Simulation summary

According to harmonic transition-state theory on rev-vdW-DF2, CH$_3$CH$_2$OH* dissociation to CH$_3$CH$_2$O* + H* on CO/Mo(110) with 10.7 CO species/nm² (A = 1.12 nm²) (remark: this method missed its lab check on clean surfaces' barriers) has a log10(k$_1$/s⁻¹), forward step, T = 200 °C of 9.8, a log10(k$_1$/s⁻¹), forward step, T = 300 °C of 10.4, a log10(k$_1$/s⁻¹), forward step, T = 400 °C of 10.8 and a log10 of the reverse rate coefficient in s⁻¹ per surface site at 300 °C, for unit coverages of the reacting species of 0.9.
At the harmonic transition-state theory on rev-vdW-DF2 level, the reaction SiC(CH3)(CHC(CH3)(O))(O)* → acac* + Si* on Rh(100) (acac: acetylacetonate) (remark: this method missed its lab check on barriers) shows a log10(k$_1$/s⁻¹), forward step, T = 200 °C of 12.1, a log10(k$_1$/s⁻¹), forward step, T = 300 °C of 12.2, a log10(k$_1$/s⁻¹), forward step, T = 400 °C of 12.3 and a log10 of the reverse rate coefficient in s⁻¹ per surface site at 300 °C, for unit coverages of the reacting species of 0.0.
At the harmonic transition-state theory on optB88-vdW//rev-vdW-DF2 level, HCOOH* → COOH* + H* on Ru(10$\bar{1}$5) with 1.2 chd per nm² (1.69 nm² cell, chd: 1,3-cyclohexadiene) (remark: the same calculation in rev-vdW-DF2 missed its lab check on clean surfaces' barriers; the saddle is mainly another motion than the bond's breaking) shows a log10(k$_1$/s⁻¹), forward step, T = 200 °C of 11.6, a log10(k$_1$/s⁻¹), forward step, T = 300 °C of 11.9, a log10(k$_1$/s⁻¹), forward step, T = 400 °C of 12.1 and a log10 of the reverse rate coefficient in s⁻¹ per surface site at 300 °C, for unit coverages of the reacting species of 5.7.
At the harmonic transition-state theory on RPBE//rev-vdW-DF2 level, the reaction Ir(CH2CHCHCH2)(Cp)* + H* → Ir(CH2CHCHCH2)* + CpH* on Ir(211) precovered with 5.5 H per nm² (A = 1.82 nm²) (remark: the barrier may be far too high, as the path may not begin at the reactant's lowest pose; the barrier may be too low, as DFT didn't follow the whole path; a lower path may have been missed; DFT didn't follow the whole path; the saddle is mainly another motion than the bond's breaking; may be too fast, as any rise to the separated fragments isn't counted) shows a log₁₀(k$_1$/s⁻¹), forward step, per site with θ = 1 for each adsorbed reactant, T = 200 °C of -12.0, a log₁₀(k$_1$/s⁻¹), forward step, per site with θ = 1 for each adsorbed reactant, T = 300 °C of -7.7 and a log₁₀(k$_1$/s⁻¹), forward step, per site with θ = 1 for each adsorbed reactant, T = 400 °C of -4.7.
At the harmonic transition-state theory on r2SCAN+rVV10//rev-vdW-DF2 level, the reaction Al(C2H5)2(hfac)* → Al(C2H5)2* + hfac* on Al/Cu-terminated θ-CuAl2(101) (hfac: hexafluoroacetylacetonate) (remark: the same calculation in rev-vdW-DF2 missed its lab check on barriers; the path may rise further; only an estimate, as no saddle converged) shows a log10(k$_1$/s⁻¹), forward step, T = 200 °C of 2.9, a log10(k$_1$/s⁻¹), forward step, T = 300 °C of 4.7, a log10(k$_1$/s⁻¹), forward step, T = 400 °C of 6.0 and a log10 of the reactive sticking coefficient at 300 °C of 0.0.
At the harmonic transition-state theory on RPBE//rev-vdW-DF2 level, the reaction Ni(iPr-amd)2* → Ni(CH3CH(CH2)NC(CH3)NCH(CH3)CH3)(iPr-amd)* + H* on Al/Ni-terminated NiAl(110) precovered with 12.2 Al per nm² (1.64 nm² cell, iPr-amd: N,N'-diisopropylacetamidinate) (remark: the surface itself rearranges; may be too fast, as any rise to the separated fragments isn't counted) shows a log10(k$_1$/s⁻¹), forward step, T = 200 °C of -0.4, a log10(k$_1$/s⁻¹), forward step, T = 300 °C of 1.9, a log10(k$_1$/s⁻¹), forward step, T = 400 °C of 3.5 and a log10 of the reactive sticking coefficient at 300 °C of -14.9.